Q: What does r2SCAN meta-GGA give for a bcc Mo bicrystal with interstitial B at its Σ3 (111)[1-10] symmetric tilt boundary (one B atom per 0.17 nm² of boundary, pulled along its normal at 0 K with the lateral lattice held, 30-site bicrystal 4.5 Å across at its narrowest with boundaries 14 Å apart, strain counted from the clean bicrystal's length, tension positive)?
A: The σn at ε = 18% is 33.9 GPa and the σn at ε = 19.5% is 34.9 GPa.

Task: estimate the RPBE result for Pb in place of Cu at a Σ5 symmetric tilt grain boundary in FCC Cu (boundary plane (310), tilt axis [001]) (one Pb atom per 0.20 nm² of boundary, pulled along its normal at 0 K with the lateral lattice held, 40-site bicrystal 3.6 Å across at its narrowest with boundaries 12 Å apart, strain counted from the clean bicrystal's length, tension positive).
Answer: σn at ε = 0% -5.8 GPa, σn at ε = 3% -1.5 GPa, σn at ε = 6% 2.1 GPa, σn at ε = 9% 4.8 GPa, σn at ε = 12% 6.7 GPa and σn at ε = 15% 8.0 GPa

Q: What does RPBE give for interstitial P at the Σ9 (114)[1-10] symmetric tilt grain boundary in bcc W (one P atom per 0.21 nm² of boundary, pulled along its normal at 0 K with the lateral lattice held, 34-site bicrystal 4.5 Å across at its narrowest with boundaries 13 Å apart, strain counted from the clean bicrystal's length, tension positive) (remark: not fully relaxed)?
A: The σn at ε = 14.25% is 17.9 GPa and the σn at ε = 15% is 15.8 GPa.

Q: What does DFT (PBEsol) give for the Σ7 (321)[-111] symmetric tilt grain boundary in fcc Al (pulled along its normal at 0 K with the lateral lattice held, 52-site bicrystal 4.9 Å across at its narrowest with boundaries 14 Å apart, 450 eV cutoff, strain counted from the clean bicrystal's length, tension positive)?
A: The σn at ε = 0% is 0.4 GPa, the σn at ε = 3% is 3.4 GPa, the σn at ε = 6% is 5.4 GPa, the σn at ε = 9% is 6.9 GPa, the σn at ε = 12% is 8.2 GPa and the σn at ε = 15% is 9.0 GPa.

Task: estimate the r2SCAN meta-GGA result for Tl substituting for Au at the Σ7 (321)[-111] symmetric tilt grain boundary in fcc Au (one Tl atom per 0.32 nm² of boundary, pulled along its normal at 0 K with the lateral lattice held, 44-site bicrystal 5.1 Å across at its narrowest with boundaries 12 Å apart, strain counted from the clean bicrystal's length, tension positive).
Answer: σn at ε = 0% -2.4 GPa, σn at ε = 3% 2.2 GPa and σn at ε = 6% 4.4 GPa

Q: What does DFT (PBEsol) give for Zr substituting for Ni at the Σ9 (221)[1-10] symmetric tilt grain boundary in CsCl-type NiAl (one Zr atom per 0.25 nm² of boundary, pulled along its normal at 0 K with the lateral lattice held, 56-site bicrystal 4.0 Å across at its narrowest with boundaries 14 Å apart, strain counted from the clean bicrystal's length, tension positive) (remark: a lower structure of the boundary may exist; a rearranged structure's, as it has already given way in part)?
A: The σn at ε = 24% is 17.2 GPa and the σn at ε = 27% is 18.0 GPa.

Q: What does DFT (PBEsol) give for Th in place of Ir at a Σ5 symmetric tilt grain boundary in FCC Ir (boundary plane (210), tilt axis [001]) (one Th atom per 0.17 nm² of boundary, pulled along its normal at 0 K with the lateral lattice held, 30-site bicrystal 3.9 Å across at its narrowest with boundaries 13 Å apart, strain counted from the clean bicrystal's length, tension positive)?
A: The σn at ε = 16.5% is 25.2 GPa, the σn at ε = 17.25% is 22.4 GPa and the σn at ε = 18% is 19.3 GPa.

Task: estimate the DFT (PBEsol) result for Ga substituting for Ag at the Σ5 (310)[001] symmetric tilt grain boundary in fcc Ag (one Ga atom per 0.27 nm² of boundary, pulled along its normal at 0 K with the lateral lattice held, 40-site bicrystal 4.1 Å across at its narrowest with boundaries 13 Å apart, strain counted from the clean bicrystal's length, tension positive).
Answer: σn at ε = 14.25% 11.3 GPa